DFT results

compound & space group & case & theory & remark & result \\
\hline
amorphous In-Ga-Zn-O (In:Ga:Zn = 4:2:3) & - & O atom (bonded to 2 In and 2 Zn; 3.26 Å from the defect) at an O vacancy (charge 0; the missing O was bonded to 3 In and 1 Zn; nearest metals In at 1.7 Å, In at 2.1 Å, Zn at 2.4 Å, In at 2.7 Å and Zn at 3.1 Å) & r2SCAN & not checked against measurements; a learned potential made the glass; it may ionize in a larger cell; with the core hole its sign may differ & initial-state O 1s core-level binding energy shift relative to the O average in the defect-free film 0.42 eV; change in the atom's initial-state O 1s binding energy on introducing the defect 0.16 eV \\
N on O's site in amorphous InGaZnO4 of low density (5.24 g/cm³) & - & charge +1, as N bonded to an O, with O bonded to In at 2.13 Å, In at 2.23 Å, and N bonded to Ga at 1.90 Å, In at 2.19 Å, In at 2.21 Å & r2SCAN & a learned potential made the glass & r(O–N) 1.554 Å; maximum harmonic wavenumber ν̃_max of the defect atoms, host held fixed 781 cm^-1; Bader charge q_Bader of that O -0.88 e; Bader charge q_Bader of that N -0.95 e \\
interstitial O near the interface of amorphous SiO2 on amorphous InGaZnO4 & - & 1.7 Å into the amorphous InGaZnO4 from interface 2, bonded to 1 O at charge +2, bonded to 1 Ga + 1 In + 1 Zn at charge -2 & HSE06 & one site in one model; this method missed its lab check & E(+1/0) − E_V, with E_V of amorphous InGaZnO4 1.03 eV; separation between the amorphous InGaZnO4 conduction-band edge and the +1/0 trap level, E_C − E_t 1.59 eV; E(+1/0) − E_V, with E_V of amorphous SiO2 2.20 eV; separation between the amorphous SiO2 conduction-band edge and the +1/0 trap level, E_C − E_t 5.28 eV \\
OH-covered SiO2 (101) surface (α-cristobalite model) with 4.9 (Si-O)3Si-OH groups per nm² & - & etch step (*O)SiF3 + HF(g) → *OH + SiF4(g) (HF breaking the last Si-O back bond, with a neighbouring group of the surface as the proton's relay; once the site has reacted with 2 HF), 1.63 nm² cell & transition-state theory on r²SCAN+rVV10 & this method missed its lab check on barriers & log10 r (r in s⁻¹ per free site) from the gas phase at 1 Torr, 250 °C -8.5; log10 r (r in s⁻¹ per free site) from the gas phase at 1 Torr, 600 °C -4.9; log10 of the surface reaction rate constant in s⁻¹ at 25 °C, from the adsorbed state -16.7; log10 of the surface reaction rate constant in s⁻¹ at 250 °C, from the adsorbed state -5.1; log10 of the surface reaction rate constant in s⁻¹ at 600 °C, from the adsorbed state 1.0 \\
H interstitial in an amorphous Ga-Zn mixed oxide (Ga:Zn = 1:1 by moles of metal) & - & 162-atom sample no. 4 & HSE06 (relaxed in HSE06) & a learned potential made the glass; not checked against measurements; the RPA puts such levels lower in energy & level depth E_C − ε(+1/-1) with each charge at its own most stable site (charge -1 limited to the hydride form) -0.24 eV; depth of the thermodynamic transition level ε(+1/-1) below the CBM, using the most stable site for each charge -0.23 eV \\
HfO2/SiO2 bilayer on (001) silicon & - & O atom (bonded to 2 Si at 1.63 to 1.64 Å with an angle of 158°; 2.6 Å from the defect's centre; 0.1 Å into the Si from the Si/SiO2 interface at the channel's upper face) at interstitial H (charge 0; spin moment 1 μB; 0.2 Å into the Si from the Si/SiO2 interface at the channel's upper face) in a stack & HSE06 ΔSCF & atoms' shifts narrowly missed their lab check; one small model of the interface; the mean of any spin-split line & O 1s BE shift vs. the same atom without the defect 0.14 eV \\
Si-I & - & zinc-fluorine pair (Zn_Si–F_i), charge 0, spin 1/2, about Cs symmetry, nucleus: Si with 4 Si at 2.35 to 2.36 Å, 6.09 Å from the atom with the most spin, mean of 2 alike & PBEsol on HSE06 geometries & - & Voronoi spin population of the atom 0.024 electrons \\
SiOₓ (amorphous, x = 1.75, cell formula Si40O70) & - & reaction Si-O + H2O → Si-OH + H-O of one molecule with one Si-O bond, at one 1.63 Å bond picked for a low transition state, with the attacked Si bonded to 4 O, and the leaving O to 2 Si at an angle of 137° to the bond & transition-state theory on r²SCAN+rVV10 & not checked against measurements; the glass is a bond-switching model; no tunnelling or back reaction & decadic logarithm of the kinetic prefactor in s⁻¹ with the zero-point vibrational term at 25 °C 12.9; log10 of the first-order rate constant in s⁻¹ at 400 °C for a molecule adjacent to the bond 5.7; log10(r/s⁻¹) for the per-bond rate r at 400 °C and an equilibrium gas pressure of 1 bar 2.9; decadic logarithm of the kinetic prefactor in s⁻¹ with the zero-point vibrational term at 400 °C 12.0; log10 of the first-order rate constant in s⁻¹ at 900 °C for a molecule adjacent to the bond 8.1; log10(r/s⁻¹) for the per-bond rate r at 900 °C and an equilibrium gas pressure of 1 bar 4.0 \\
Li atom dissolved interstitially in amorphous Si3N4 & - & charge +1, mean over cells & r2SCAN & not checked against measurements; a learned potential made the glass; the guest binds to a flaw of the glass in some cells & overall barrier to travel 10 Å from the most stable position 2.19 eV \\
isolated neutral La–Bi diatomic system & - & lowest electronic state found, spin-unrestricted & scalar-relativistic r²SCAN & - & net number of unpaired spins at a separation of 0.4 Å 2; net number of unpaired spins at a separation of 0.45 Å 2; net number of unpaired spins at a separation of 0.5 Å 2; net number of unpaired spins at a separation of 0.6 Å 2; net number of unpaired spins at a separation of 0.8 Å 2; net number of unpaired spins at a separation of 0.9 Å 6 \\
the reaction cyclo[CCHCH(O)CHCHCH]* + O* → cyclo[CCH(O)CHCCHCH]* + OH* on W(110) & - & - & r²SCAN+rVV10//rev-vdW-DF2 & not checked against measurements & reaction energy at infinite separation of the adsorbed species 1.51 eV \\
a-Ga2O3 & - & Ga atom (bonded to 4 O at 1.85 to 1.87 Å), defect-free, quenched sample 4 & LAK on r²SCAN geometries & such values missed their lab check; a learned potential made the glass & ⁷¹Ga C_Q -18.9 MHz \\
bare TiN(100) & - & reaction [C2H5O]* + Ru(dmbd)(CO)3 → [C2H5O]Ru(dmbd)(CO)2* + CO (Ru(dmbd)(CO)3 = tricarbonyl(2,3-dimethylbutadiene)ruthenium) at a full inhibitor layer of ethanol (bound by EtOH → C2H5O* + ½ H2; 6.7 per nm²), less one molecule per cell,, 1.78 nm² cell & rev-vdW-DF2//r²SCAN+rVV10 & not checked against measurements; a higher saddle may lie on the way; an unconfirmed saddle; its electronic state is in doubt & barrier height measured from the adsorbed state 2.89 eV \\
ZrCl2Br⁺ formation from gas-phase ZrCl3Br (e⁻ + ZrCl3Br → ZrCl2Br⁺ + Cl + 2e⁻) & - & - & B2GP-PLYP-D3(BJ)//ωB97X-D3(BJ) & not checked against measurements & thermochemical threshold at 0 K 12.68 eV \\
pristine α-Al2O3(0001) & - & surface Al atom (bonded to 6 O; 0.7 Å below the adsorbate-free surface's top heavy atom) beside reacted HCOOH (split into CHO2 (on Al) and H (on O)), coverage 0.73 per nm² & PBEsol ΔSCF on r²SCAN+rVV10 geometries & other products may be lower & Al 2p3/2 BE shift from the substrate signal 0.08 eV \\
aqueous cleavage of the Ge-H bond of GeH(GeH3)2-H (a cluster model of germanium) by water (helped by F⁻) & - & 3 further explicit waters, etchant at 1 mol/L, direct path with no adduct & ωB97M-V/SMD//B3LYP-D4 & this method missed its lab check & reactant-complex free energy at 25 °C, referenced to the free reactants 25.7 kJ/mol; transition-state Gibbs energy with respect to the separated reactants at 25 °C (Ge-O bond forming, Ge-H bond breaking, hydrogen transfer) 160.8 kJ/mol; ΔG of the product complex vs. separated reactants (25 °C) 30.0 kJ/mol \\
bare monoclinic HfO2(-111) & - & C atom (bonded to 3 H and C) of intact adsorbed acetic acid, coverage 0.76 per nm² & PBEsol ΔSCF on r²SCAN+rVV10 geometries & not checked against measurements; at best metastable, as a reacted form is lower & C 1s core-level shift (CLS) from the line of C with bonds to 3 H and to C in gas-phase AcOH -1.49 eV \\
parallel-stacked heterobilayer of PtSe2 on ZrS2 switched from AbC AbC to AbC BcA by interlayer sliding & - & sites lettered from the bottom, anions in capitals, strained to a common lattice & rev-vdW-DF2 & not checked against measurements & in-plane lattice parameter a 3.686 Å; electrostatic potential step change (top − bottom, in vacuum) 63.8 mV; switchable 2D polarisation (half the magnitude of the change in vertical dipole per unit area) 0.282 pC/m \\
h-BN & No. 194 & nitrogen antisite on the boron site (NB), at the measured lattice, charge 0, atom: N with 3 N at 1.48 Å, part of the defect & r2SCAN & - & ground-state q_Bader(N) 0.00 e; shift in the QTAIM atomic charge of N from its value in the defect-free crystal 2.22 e \\
GaN & No. 186 & wurtzite structure, in shear on (0001) along [1-100], other stresses relaxed & r2SCAN & - & change in volume when sheared to 1.4% strain 0.0 %; change in volume when sheared to 3.5% strain 0.0 %; change in volume when sheared to 7% strain -0.1 %; change in volume when sheared to 10.5% strain -0.3 %; change in volume when sheared to 14% strain -0.4 %; change in volume when sheared to 17.5% strain -0.7 % \\
rutile-structured TiO2 with 1 zinc substituted for titanium and 1 missing oxygen atom per 12 formula units & - & lowest arrangement found, stress-free, space group Pm, the ideal rutile cell's axes a ≤ b, single domain at 0 K and fixed strain & r²SCAN+rVV10 with PBEsol's Born charges and ε∞ & this method missed its lab check; a very soft mode makes the permittivity uncertain along one axis; the cell is polar, so this may be a frozen ferroelectric's response; undoped rutile TiO2 comes out much too soft & lowest principal value of the static dielectric constant κ 96.3; second-largest eigenvalue of the total (electronic + ionic) dielectric tensor 113; largest principal static dielectric constant 324 \\
Mo(110) (clean surface) & - & reaction MoO2Cl2 → MoO2Cl* + Cl* at a full inhibitor layer of N,N-dimethylaniline (bound by PhNMe2 → C8H10N* + ½ H2; 2.0 per nm²), 1.54 nm² cell, gas at 10 Pa & transition-state theory on r²SCAN+rVV10 & not checked against measurements; a higher saddle may lie on the way; from a constrained structure, not a true saddle; the product can fall back, so it assumes a further step that takes 1 s; with estimated vibrations & log10(r_net / s⁻¹) per site at 250 °C, competing reactions neglected -10.2; log10(r_net / s⁻¹) per site at 400 °C, competing reactions neglected -7.9; log10(r_net / s⁻¹) per site at 550 °C, competing reactions neglected -6.5 \\
polar orthorhombic (Pca21) ZrO2 with Yb on 12.5% of the cation sites and compensating vacancies on 3.12% of the O sites & - & stress-free, one quasi-random Zr28Yb4O62 cell, uniform polarization reversal through the tetragonal structure & PBEsol & not checked against measurements & activation barrier for ferroelectric switching 10.0 meV per formula unit; relative energy of the reversed state (initial state = 0, dopants not redistributed) 1.0 meV per formula unit; P_s = ΔP/2 along the c axis 37.1 μC/cm2 \\
elementary step CH3C(C)CHC(C)CH3* + * → CH3C(C)CHCCH3* + C* on Ru(0001) & - & - & rev-vdW-DF2 & this method missed its lab check & intrinsic activation energy of the surface step, from the adsorbed reactant 1.65 eV \\
C & No. 227 & germanium-vacancy complex (GeC–VC), charge -2, atom: Ge with 6 C at 2.00 Å, part of the defect & HSE06 ΔSCF on r²SCAN geometries & such values missed their lab check & Ge 2p core-level binding energy shift relative to substitutional Ge on the C site in charge state 0 -2.59 eV \\
gaseous InH3(NH3)⁺ & - & doublet, in loosely held pieces, cation of: amminetrihydridoindium & ωB97X-D3(BJ) & - & minimum internuclear distance r_min(In–H) 1.739 Å; In–N distance 4.334 Å \\
nitrogen substituting for oxygen in amorphous indium gallium oxide with In:Ga = 3:1 & - & at an O site originally bonded to In at 2.15 Å, In at 2.16 Å, In at 2.17 Å, In at 2.21 Å, Fermi level at the conduction band minimum, against ½N2 and ½O2 & HSE06 & a learned potential made the glass; not checked against measurements, and a related check on crystals missed; one site in one model & ΔE_f (charge -1) 3.85 eV \\
initially bare RuAl(110), after adsorbing 12.0 Cl per nm² & - & reaction Cl(g) → Cl(surface), 1.00 nm² cell & rev-vdW-DF2//r²SCAN+rVV10 & r2SCAN+rVV10 missed its lab check; a rebuilt layer, which a real surface needn't reach; r2SCAN+rVV10's magnetism here may be an artefact & mean reaction energy between zero coverage and this coverage -3.31 eV \\
isolated neutral Fe–Hg diatomic system & - & lowest electronic state found & scalar-relativistic r²SCAN & - & energy of the highest occupied orbital at an internuclear distance of 0.8 Å -4.81 eV; energy of the highest occupied orbital at an internuclear distance of 0.9 Å -4.73 eV; energy of the highest occupied orbital at an internuclear distance of 1 Å -4.60 eV; energy of the highest occupied orbital at an internuclear distance of 1.1 Å -4.84 eV; energy of the highest occupied orbital at an internuclear distance of 1.2 Å -4.49 eV; energy of the highest occupied orbital at an internuclear distance of 1.3 Å -3.95 eV \\
polar orthorhombic (Pca21) Hf0.5Zr0.5O2 with Ca on 3.12% of the cation sites and compensating vacancies on 1.56% of the O sites & - & stress-free, one quasi-random Zr16Hf15CaO63 cell & PBEsol & not checked against measurements & orientationally averaged ε_∞ 5.26 \\
amorphous Si3N4, surface groups: 4.3 NH2/nm² + 4.3 NH/nm² & - & MoCl5 adsorbed on a full inhibitor layer of 1,2,4-triazole (bound by triazole + NH2* → C2H2N3* + NH3; 3.4 per nm²), 1.16 nm² cell & r²SCAN+rVV10 & one patch of a glass that a learned potential made; the slab has a lower form & closest Mo···N contact, Mo of the molecule to N of an inhibitor 2.24 Å; vertical position of the precursor's Mo atom relative to the topmost non-hydrogen atom of the unperturbed layer, positive above 1.7 Å; net Bader charge of the adsorbed molecule -0.14 e \\
thermal ALD of Mo3Si on Si-terminated Mo3Si(110) from MoO2Cl2, then Si3H8 & - & doses: 10 Pa for 2 s then 100 Pa for 10 s, with 5 s purges & a mean-field microkinetic model on rev-vdW-DF2 (worse than guessing on published processes) & this model missed its lab check; some by-products' volatility is assumed; saturation is unsure, as dense layers rebuild the surface; no growth of Mo3Si, with solid SiO2 favoured; that may be false, as this functional puts deposition too far uphill & net GPC (Mo, 200 °C) 0.00 atoms/nm²; net GPC (Si, 200 °C) 0.00 atoms/nm²; net GPC (Mo, 300 °C) 0.00 atoms/nm²; net GPC (Si, 300 °C) 0.00 atoms/nm²; net GPC (Mo, 400 °C) 0.00 atoms/nm²; net GPC (Si, 400 °C) 0.00 atoms/nm² \\